Computed values

We ran HSE12 on the Sb_Sn defect (4-fold site) in Sr₂Zn₄GaSn₃ (P4̄m2) (site fraction 1/12) and found that its density of states within about 0.4 eV of the Fermi level is 0.178 states/eV per atom.
We ran vdW-DF on TiMo₃S₄Se₂Te₂ (Cm) and found that its density of states within about 0.4 eV of the Fermi level is 0.482 states/eV per atom.
When Ta₄AlC₃ MAX phase is calculated with DFT (PBEsol), the density of states within about 0.4 eV of the Fermi level is 0.313 states/eV per atom.
When the Pb_Hf defect in ordered Hf₀.₂₅Zr₀.₇₅N (P6̄m2) (site fraction 1/4) is calculated with BEEF-vdW, the density of states within about 0.4 eV of the Fermi level is 0.288 states/eV per atom.
When the Mn_Fe defect in ScCoFeSi₂ (I4̄m2) (site fraction 1/5) is calculated with DFT-LDA, the density of states within about 0.4 eV of the Fermi level is 0.663 states/eV per atom, the spin polarisation near the Fermi level is -6.71 %, the net spin moment of the cell is 1.798 μB and the largest spin moment on one atom is 1.792 μB.
We ran r²SCAN+D3(BJ) on the Mg_W defect in WPt₂ (Immm) (site fraction 1/9) and found that its density of states within about 0.4 eV of the Fermi level is 0.485 states/eV per atom.
When TiIrSi (Pnma) is calculated with DFT (PBEsol), the density of states within about 0.4 eV of the Fermi level is 0.640 states/eV per atom.
We ran LDA (VWN) on the Pt_Ir defect in A15 Nb₃Ir (site fraction 1/8) and found that its density of states within about 0.4 eV of the Fermi level is 0.820 states/eV per atom.
We ran r²SCAN+rVV10+SOC on PdGa4Al (I4/mcm) (remark: doubtful) and found that its density of states within about 0.4 eV of the Fermi level is 0.234 states/eV per atom.
We ran DFT (r2SCAN) on Rh₃Zn (I4/mmm) and found that its density of states within about 0.4 eV of the Fermi level is 0.811 states/eV per atom.
When the neutral V_Si defect in YAuSi (P6₃mc) (simulation box of 24 atoms) is calculated with optB88-vdW, the density of states within about 0.4 eV of the Fermi level is 0.473 states/eV per atom.
When the W_Ta defect in HfZrTaSi₆ (P2) (site fraction 1/4) is calculated with TM, the density of states within about 0.4 eV of the Fermi level is 0.268 states/eV per atom.
When a neutral In vacancy (site 3 of 3) in Au4In7Bi (P-43m) (24-atom cell) is calculated with DFT (r2SCAN), the density of states within about 0.4 eV of the Fermi level is 0.339 states/eV per atom.
We ran hybrid DFT (HSE06) on As substituting for Sn in Pd6Sn2P (P31m) (1 in 12) and found that its density of states within about 0.4 eV of the Fermi level is 0.214 states/eV per atom.
We ran hybrid DFT (HSE06) on a neutral Rh-on-S antisite in Rh3InPbS2 (R-3m) (28-atom cell) and found that its density of states within about 0.4 eV of the Fermi level is 0.211 states/eV per atom.
When La₆SiP₂Se₃ (C2/m) is calculated with hybrid DFT (HSE06), the density of states within about 0.4 eV of the Fermi level is 0.279 states/eV per atom.